[LDA] Pb3F4Br2 (P-3m1, No. 164): conduction-band effective mass = 0.69 m_0
[PBEsol] Ba2MgN6C6O6 (R-3, No. 148): conduction-band effective mass = 1.56 m_0
[PBEsol] Na2AuGaF6 (C2/m): conduction-band effective mass = 0.83 m_0
[LDA] CsSrCO3F (P-6m2, No. 187): conduction-band effective mass = 0.50 m_0
[r2SCAN+D3(BJ)] GeClF3 (Cmc21), at 3 GPa: conduction-band effective mass = 0.60 m_0
[PBEsol+SOC] CaMn3SiGe3O12 (R-3) (remark: not the ground state): conduction-band effective mass = 0.38 m_0
[HSE06] ZnSiSbP (I2_12_12_1, No. 24): conduction-band effective mass = 0.21 m_0
[r2SCAN] YAlGeO5 (Pbam), +3% biaxial strain in the (010) plane: conduction-band effective mass = 0.45 m_0